Calculated properties

At the DFT (r2SCAN) level, matlockite-type BaHCl shows a vibrational free energy (50 K) of 62 meV/atom, a vibrational free energy (100 K) of 58 meV/atom, a vibrational free energy (200 K) of 40 meV/atom, a vibrational free energy (298 K) of 14 meV/atom, a vibrational free energy (600 K) of -103 meV/atom and a vibrational free energy (1000 K) of -312 meV/atom.
At the r2SCAN+rVV10 level, chalcopyrite ZnGeSb₂ shows a vibrational free energy (50 K) of 26 meV/atom, a vibrational free energy (100 K) of 20 meV/atom, a vibrational free energy (200 K) of -3 meV/atom, a vibrational free energy (298 K) of -38 meV/atom, a vibrational free energy (600 K) of -188 meV/atom and a vibrational free energy (1000 K) of -446 meV/atom.
According to DFT (r2SCAN), B2 AgZn has a vibrational free energy (50 K) of 20 meV/atom, a vibrational free energy (100 K) of 13 meV/atom, a vibrational free energy (200 K) of -15 meV/atom, a vibrational free energy (298 K) of -55 meV/atom, a vibrational free energy (600 K) of -220 meV/atom and a vibrational free energy (1000 K) of -499 meV/atom.
According to DFT (r2SCAN), K3LiIrO4 (space group C2/c) has a vibrational free energy (50 K) of 53 meV/atom, a vibrational free energy (100 K) of 49 meV/atom, a vibrational free energy (200 K) of 35 meV/atom, a vibrational free energy (298 K) of 11 meV/atom, a vibrational free energy (600 K) of -100 meV/atom and a vibrational free energy (1000 K) of -303 meV/atom.
At the r2SCAN+rVV10 level, Cs3Ho2Br9 (space group R-3c) shows a vibrational free energy (50 K) of 14 meV/atom, a vibrational free energy (100 K) of 3 meV/atom, a vibrational free energy (200 K) of -32 meV/atom, a vibrational free energy (298 K) of -80 meV/atom, a vibrational free energy (600 K) of -271 meV/atom and a vibrational free energy (1000 K) of -584 meV/atom.
At the DFT (r2SCAN) level, calcite-type InBO3 (space group R-3c) shows a vibrational free energy (50 K) of 97 meV/atom, a vibrational free energy (100 K) of 96 meV/atom, a vibrational free energy (200 K) of 89 meV/atom, a vibrational free energy (298 K) of 77 meV/atom, a vibrational free energy (600 K) of 7 meV/atom and a vibrational free energy (1000 K) of -136 meV/atom.
According to DFT (r2SCAN), LaCuOS (space group P4/nmm) has a vibrational free energy (50 K) of 38 meV/atom, a vibrational free energy (100 K) of 34 meV/atom, a vibrational free energy (200 K) of 16 meV/atom, a vibrational free energy (298 K) of -13 meV/atom, a vibrational free energy (600 K) of -140 meV/atom and a vibrational free energy (1000 K) of -368 meV/atom.
At the DFT (r2SCAN) level, hafnium germanide (HfGe) (space group Fm3̄m) shows a vibrational free energy (50 K) of 29 meV/atom, a vibrational free energy (100 K) of 25 meV/atom, a vibrational free energy (200 K) of 5 meV/atom, a vibrational free energy (298 K) of -26 meV/atom, a vibrational free energy (600 K) of -165 meV/atom and a vibrational free energy (1000 K) of -408 meV/atom.
According to DFT (r2SCAN), C15 ScNi₂ has a vibrational free energy (50 K) of 35 meV/atom, a vibrational free energy (100 K) of 33 meV/atom, a vibrational free energy (200 K) of 17 meV/atom, a vibrational free energy (298 K) of -8 meV/atom, a vibrational free energy (600 K) of -130 meV/atom and a vibrational free energy (1000 K) of -350 meV/atom.
At the DFT (r2SCAN) level, potassium lithium sulfide (KLiS) (space group P4/nmm) shows a vibrational free energy (50 K) of 39 meV/atom, a vibrational free energy (100 K) of 36 meV/atom, a vibrational free energy (200 K) of 21 meV/atom, a vibrational free energy (298 K) of -4 meV/atom, a vibrational free energy (600 K) of -124 meV/atom and a vibrational free energy (1000 K) of -340 meV/atom.
According to DFT (r2SCAN), the Mn-Pd compound Mn₁₁Pd₂₁ (space group P4/mmm) has a vibrational free energy (50 K) of 27 meV/atom, a vibrational free energy (100 K) of 23 meV/atom, a vibrational free energy (200 K) of 3 meV/atom, a vibrational free energy (298 K) of -28 meV/atom, a vibrational free energy (600 K) of -168 meV/atom and a vibrational free energy (1000 K) of -413 meV/atom.
At the r2SCAN+U level, magnesium manganese indium oxide (MgMnInO₄) (space group P4₁22) shows a vibrational free energy (50 K) of 68 meV/atom, a vibrational free energy (100 K) of 67 meV/atom, a vibrational free energy (200 K) of 59 meV/atom, a vibrational free energy (298 K) of 44 meV/atom, a vibrational free energy (600 K) of -37 meV/atom and a vibrational free energy (1000 K) of -200 meV/atom.